Calculated properties

According to PBE, the (100) face of NbMo (Cmmm, no. 65) (6.5 Å slab) has an E_surf of 3.1 J m⁻².